NiF2(110), reaction Ni* + 2 F* + TMEDA(g) → Ni vacancy + NiF2(TMEDA)(g) (TMEDA = tetramethylethylenediamine) at a top Ni atom (originally bonded to 5 F), 1.20 nm² cell; HSE06-D3(BJ)//r2SCAN+rVV10 (remark: not checked against measurements; another spin state is close in energy); overall reaction energy per removed atom: 3.00 eV
alpha-aluminum(III) oxide, vacancy–La defect pair (VO–LaAl), charge -1, spin 1/2, about C1 symmetry, nucleus: O with 4 Al at 1.85 to 1.97 Å, 3.62 Å from the atom with the most spin; HSE06 hybrid DFT; site-projected net spin of p character (PAW sphere): 0.016 electrons
amorphous SiO2 with 4.1 F per nm², etch step (*O)2SiF2 + FNO(g) → (*O)SiF3 + *ONO (FNO breaking the Si-O back bond; once the site has reacted with 1 HF), at the Si that starts bonded to F at 1.56, F at 1.57, O at 1.60 and O at 1.60 Å, whose 1.60 Å bond breaks, 1.45 nm² cell; HSE06-D3(BJ)//r2SCAN+rVV10 (remark: r2SCAN+rVV10 missed its lab check on barriers; a lower path may exist; one patch of a glass that a learned potential made; one site of one small amorphous model; the surface is metastable, as it has a lower form); activation energy from the adsorbed state: 0.42 eV; E_TS (relative to separated reactants): 0.17 eV; backward activation energy E_a,b: 0.26 eV; effective barrier (largest energy rise from an earlier to a later state along the pathway): 0.42 eV
amorphous indium gallium zinc oxide with an atomic ratio of In:Ga:Zn = 1:1:4, O atom (of those within 4 Å) whose 1s level changes most at an O vacancy (charge 0); LAK on r2SCAN geometries (remark: such values missed their lab check; a learned potential made the glass; some sites may ionize in a larger cell; some sites include a lasting rearrangement of the glass); mean magnitude of the nuclear quadrupole coupling constant C_Q of ¹⁷O over the 3 sites bonded to 1 In, 1 Ga and 2 Zn: 2.56 MHz; ¹⁷O NQCC magnitude abs(C_Q), averaged over the 5 sites where it is bonded to 4 Zn: 1.83 MHz
AlCl₃/CoAl(110) adsorption system (Al/Co-terminated, 6.6 CO/nm² preadsorbed), 0.91 nm² cell; rev-vdW-DF2 (remark: the layer rearranges into a higher form than its reference, and a lower one may exist); net QTAIM charge on the adsorbate: -0.10 e; adsorption-induced work function change: 0.28 eV; highest harmonic vibrational frequency of the adsorbate: 505 cm-1
amorphous In-Zn oxide (In:Zn = 5:1), H atom (neighbours Zn at 1.79 Å (which has 4 O), In at 2.03 Å (4 O); nearest O at 2.67 and 2.70 Å) at an O vacancy with one H 2.6 Å away (charge 0; as H on metal; the missing O was bonded to 3 In; the metals nearest to the vacant site are In at 2.0 Å, In at 2.1 Å, In at 2.3 Å, Zn at 3.3 Å and Zn at 3.3 Å); HSE06 on r2SCAN geometries (remark: not checked against measurements; a learned potential made the glass; it may ionize in a larger cell; this form is never the stable one in HSE06); ¹H Fermi contact hyperfine coupling: 29.7 MHz; principal value of A(¹H) with the smallest magnitude: 28.3 MHz; A_mid(¹H) (hyperfine principal value of intermediate magnitude): 28.5 MHz; A_max(¹H) (hyperfine principal value of largest magnitude): 32.2 MHz
clean (101̄0) surface of GaN, C atom (in CH3Al; bonded to 3 H and Al) of reacted AlMe3 (split into CH3Al (on Ga and N) and 2 × CH3 (on Ga)), coverage 1.01 per nm²; r2SCAN ΔSCF on r2SCAN+rVV10 geometries (remark: its lab check passed, but had no case like this; other products may be lower); C 1s core ionization energy (relative to the vacuum level of the surface with no adsorbate, calibrated using one experimental peak): 289.20 eV
bare (110) surface of RuAl, ordered monolayer of the thiol C18H38S (R-SH → RS* + ½ H2, R = octadecyl), 5.32 molecules per nm², 2 per cell; optB88-vdW on rev-vdW-DF2 geometries (remark: this kind of calculation missed its lab check; r2SCAN+rVV10's magnetism here may be an artefact; such changes were mostly too negative; noisy by about 0.05 eV); work function shift ΔΦ on coating: -1.41 eV
hydroxylated (0001) slab of hexagonal La₂O₃ bearing 10.0 OH per square nanometer of surface, reaction OH* + H2O2 → OOH* + H2O (surface group's replacement), 1.20 nm² cell; r2SCAN+rVV10; ΔE_ZPE of the intrinsic activation barrier (adsorbed state → TS): -0.06 eV; ZPE correction to the apparent activation barrier, measured from the separated reactants: -0.02 eV; zero-point energy correction to the adsorption energy before reaction: 0.04 eV
hafnium zirconate (HfZrO₄) in Pc, No. 7, Y–N defect pair (YHf–NO), polar orthorhombic phase, Hf and Zr in alternate (001) planes, charge +3, at a 3-fold site of O, C1 symmetry, local vibrational mode: the 2nd highest of 2, mainly a stretch of O-N; r2SCAN meta-GGA (remark: its lab check passed, but had no case like this); harmonic vibrational frequency: 975 cm-1; localised-mode wavenumber in the harmonic approximation for ¹⁵N rather than ¹⁴N on the defect's N site: 955 cm-1; ¹⁸O-labelled mode wavenumber in the harmonic approximation (label replacing one ¹⁶O at 1.36 Å from the N of the defect): 959 cm-1
gadolinium-doped Hf₀.₅Zr₀.₅O₂, antipolar orthorhombic phase (Pbca), 6.25% of cation sites doped, 1.56% of oxygen sites vacant as compensation, clamped to the polar phase's (001) plane at +2% biaxial strain, in its own lowest orientation, one quasi-random Hf15Zr15Gd2O63 cell; DFT-LDA (remark: not checked against measurements); short lattice constant of the pseudocubic cell: 4.910 Å; length of the middle pseudocubic axis: 5.115 Å; long-axis lattice parameter of the pseudocubic cell: 5.317 Å
lanthanum-doped HfO₂, antipolar orthorhombic phase (Pbca), 6.25% of cation sites doped, 1.56% of oxygen sites vacant as compensation, clamped to the polar phase's (111) plane at +1% biaxial strain, in its own lowest orientation, one quasi-random Hf30La2O63 cell; DFT-LDA (remark: not checked against measurements); short lattice constant of the pseudocubic cell: 5.002 Å; length of the middle pseudocubic axis: 5.058 Å; long-axis lattice parameter of the pseudocubic cell: 5.224 Å
amorphous In-Ga oxide (In:Ga = 2:1), O atom (bonded to 4 In at 2.13 to 2.45 Å), defect-free, quenched sample 7; r2SCAN meta-GGA (remark: such values missed their lab check; a learned potential made the glass); nuclear quadrupole coupling constant C_Q of ¹⁷O: 1.53 MHz; EFG asymmetry parameter η: 0.39
the aqueous cleavage of the B-O bond of B(OH)2-OSi(OH)3 (a cluster model of borosilicate glass) by water, no further explicit waters, etchant at 1 mol/L, direct path with no adduct; ωB97M-V/SMD//B3LYP-D4 (remark: this method missed its lab check); Gibbs free energy of the reactant complex relative to the separated reactants at 25 °C: 9.3 kJ mol⁻¹; relative free energy of the transition state with respect to the separated reactants, one B-O bond forms, another B-O bond breaks and H transfers, 25 °C: 140.3 kJ mol⁻¹; G_rel of the product complex (25 °C, reference: infinitely separated reactants): 8.1 kJ mol⁻¹
Al2SbAs in P-4m2, Bi on Al's site, an ordered alloy, with the pure elements as reservoirs; rev-vdW-DF2 with HSE06 band edges (remark: not checked against measurements); defect formation energy at mid-gap: 1.95 eV; stable charge state q at midgap E_F: 0.00 e
polar orthorhombic (Pca21) ZrO₂ with Sr on 6.25% of the cation sites and compensating vacancies on 3.12% of the O sites, (001) film at -2% biaxial strain, one quasi-random Zr30Sr2O62 cell, uniform polarization reversal with oxygen crossing the cation planes, through Pbcm; r2SCAN meta-GGA (remark: the same calculation in r2SCAN+rVV10 missed its lab check; real films switch at far lower fields); forward intrinsic coercive field (maximum-slope estimate from the switching path): 17.2 MV/cm; homogeneous-switching coercive field from the path's steepest slope, backward: 17.1 MV/cm
amorphous InGaZnO₄, O atom (bonded to 2 In, 1 Ga and 1 Zn; 3.52 Å from the defect) at an O vacancy holding one H (charge -1; as H on metal; the missing O was bonded to 1 Ga and 3 Zn; nearest metals Zn at 1.6 Å, Zn at 1.8 Å, Ga at 1.9 Å, Zn at 2.0 Å and In at 3.4 Å); r2SCAN meta-GGA (remark: such values missed their lab check; a learned potential made the glass; metals trap two of the electrons, and in HSE06 such forms are almost never as stable as charge +1); nuclear quadrupole coupling constant C_Q of ¹⁷O: 2.98 MHz; EFG asymmetry parameter η: 0.27
inward diffusion of H at the Ti(0001) surface, 1.9 H atoms/nm², from its most stable site on the surface to that up to 2.15 Å deep; BEEF-vdW on rescaled rev-vdW-DF2 geometries (remark: the same calculation in rev-vdW-DF2 missed its lab check; magnetic, but relaxed without spin); overall electronic energy barrier (w/o ZPVE): 1.05 eV
amorphous Ga-Zn oxide (Ga:Zn = 5:1), O atom (bonded to 3 Ga; 3.92 Å from the defect) at an O vacancy (charge +2; the missing O was bonded to 3 Ga; nearest metals Ga at 2.3 Å, Ga at 2.3 Å, Ga at 2.9 Å, Ga at 3.0 Å and Zn at 3.3 Å); r2SCAN meta-GGA (remark: such values missed their lab check; a learned potential made the glass; includes a lasting rearrangement of the glass); nuclear quadrupole coupling constant C_Q of ¹⁷O: 5.78 MHz; EFG asymmetry parameter η: 0.76
wurtzite-type Al₀.₇₅Sc₀.₂₅N doped with calcium on 2.08% of the cation sites and oxygen on 2.08% of the anion sites, stress-free, one quasi-random Al35Sc12CaN47O cell, lowest unconstrained path found for polarization reversal in 48 formula units; HSE06 on r2SCAN+rVV10 geometries (remark: not checked against measurements); activation barrier for ferroelectric switching: 75.0 meV per formula unit
bilayer of ZrSSe (S-Zr-Se from the bottom) on ZrSSe (Se-Zr-S from the bottom) with its upper layer shifted 5/12 of the cell's long diagonal from AcB BaC stacking, sites lettered from the bottom, anions in capitals, AcB CbA is at 1/3; r2SCAN+rVV10 (remark: not checked against measurements); relative stacking energy, referenced to AcB CbA: 3.49 meV per unit cell; interlayer gap Δz between the interfacial atomic planes: 3.153 Å
Ru(101̄0) + 17.4 H/nm² (adsorbed on the bare surface), 0.92 nm² cell; r2SCAN+rVV10 (remark: r2SCAN+rVV10's magnetism here may be an artefact; this method missed its lab check on level shifts); φ: 5.20 eV; ΔΦ relative to the unmodified surface: 0.34 eV
gaseous TiCl3(acac), name: (acetylacetonato)trichlorotitanium; G0W0@ωB97X-D3(BJ)//ωB97X-D3(BJ) (remark: not checked against measurements); binding energy of occupied level 19 counted down from the HOMO, degenerate levels counted once: 16.2 eV; binding energy of occupied level 20 counted down from the HOMO, degenerate levels counted once: 17.3 eV; binding energy of occupied level 21 counted down from the HOMO, degenerate levels counted once: 17.6 eV; binding energy of occupied level 22 counted down from the HOMO, degenerate levels counted once: 18.9 eV; binding energy of occupied level 23 counted down from the HOMO, degenerate levels counted once: 20.3 eV; binding energy of occupied level 24 counted down from the HOMO, degenerate levels counted once: 23.6 eV
amorphous indium gallium zinc oxide with an atomic ratio of In:Ga:Zn = 2:3:1, Ga atom (bonded to 4 O; 3.96 Å from the defect) at interstitial H (charge -1; as a hydroxyl; nearest metals Ga at 2.4 Å, Ga at 2.5 Å, In at 2.6 Å, Ga at 2.7 Å and In at 2.9 Å); r2SCAN meta-GGA (remark: such values missed their lab check; a learned potential made the glass; it may ionize in a larger cell; metals trap two of the electrons, and in HSE06 such forms are almost never as stable as charge +1); C_Q(⁷¹Ga): 13.9 MHz; EFG asymmetry parameter η: 0.31